Formula & Symmetry & Case & Functional & Density of states within about 0.2 eV of the Fermi energy [states/eV per atom] \\
\hline
Zr2TiZn3 & P4/mmm & (101) surface, 6.1 Å film & PBEsol & 1.342 \\